Calculated properties

When the As_{O} defect in tetragonal barium metatitanate (Wyckoff position 1b, coordinated by 2 Ti at an average distance of 2.05 Å, chemical potentials referenced to the elemental phases (Δμi = 0)) is calculated with HSE06 hybrid DFT (remark: the perfect host is probably unstable at 0 K; an unsure finite-size correction; not checked against measurements), the defect formation energy at the valence band maximum (q = +7) is -4.93 eV.
We ran r2SCAN with HSE06 band edges on the Pt_{Al} defect in zincblende aluminum monophosphide in F-43m, no. 216 (at the chemical-potential limit giving the lowest formation energy, Δμ(Pt) = -1.29 eV, Δμ(Al) = -0.95 eV (elemental references)) (remark: the defect may not keep this charge in a larger cell; an unsure finite-size correction; not checked against measurements) and found that its defect formation energy at the valence band maximum (q = +3) is 2.38 eV.
When the B_{Cd} defect in cubic ordered Mg0.75Cd0.25Te in P-43m, no. 215 (ordered alloy, under the most favorable growth conditions for the defect, Δμ_B = 0 eV and Δμ_Cd = -0.94 eV relative to the elemental phases) is calculated with r2SCAN+rVV10 with HSE06 band edges (remark: not checked against measurements), the defect formation energy at the valence band maximum (q = +1) is 0.87 eV and the defect formation energy at the valence band maximum (q = -1) is 5.38 eV.
When the W_{Ge} defect in cristobalite-like germanium(IV) selenide in I-42d, no. 122 (μi = μi(pure element) for every species) is calculated with HSE06 hybrid DFT (remark: a hybrid suits this metal reservoir poorly; not checked against measurements), the defect formation energy at the valence band maximum (q = +2) is 0.34 eV.
When the Co_{i} defect in cubic ordered AlSb0.75As0.25 in P-43m, no. 215 (ordered alloy, at the chemical-potential limit that minimizes the defect formation energy, μ_Co = -0.6 eV referenced to the element) is calculated with r2SCAN+rVV10 with HSE06 band edges (remark: a lower state may be missing; not checked against measurements), the defect formation energy at the valence band maximum (q = +2) is 1.67 eV, the defect formation energy at the valence band maximum (q = +1) is 1.15 eV, the defect formation energy at the valence band maximum (q = 0) is 2.53 eV and the midgap formation energy is 1.86 eV.
We ran r2SCAN+rVV10 with HSE06 band edges on the Pd_{i} defect in rocksalt lead monoselenide in Fm-3m, no. 225 (under the most favourable growth conditions for the dopant, Δμ_Pd = -0.19 eV relative to the elemental phase) (remark: a lower state may be missing; the defect may not keep this charge in a larger cell; not checked against measurements) and found that its defect formation energy at the valence band maximum (q = +1) is 1.29 eV.
We ran r2SCAN with HSE06 band edges on the Ar_{i} defect in cubic ordered Ga0.875Al0.125As in F-43m, no. 216 (ordered alloy, at the chemical-potential limit that minimizes the defect formation energy, μ_Ar = 0 eV referenced to the element) (remark: a lower state may be missing; not checked against measurements) and found that its defect formation energy at the valence band maximum (q = 0) is 4.74 eV and its midgap formation energy is 4.74 eV.
When interstitial B in MgZn7Se8 in F-43m (an ordered alloy, in the growth that favours it most, with chemical potentials relative to the elements of 0 eV for B) is calculated with r2SCAN with HSE06 band edges (remark: a lower state may be missing; not checked against measurements), the defect formation energy at the valence band maximum (q = +1) is 2.74 eV, the defect formation energy at the valence band maximum (q = 0) is 4.39 eV, the defect formation energy at the valence band maximum (q = -1) is 6.66 eV and the midgap formation energy is 3.99 eV.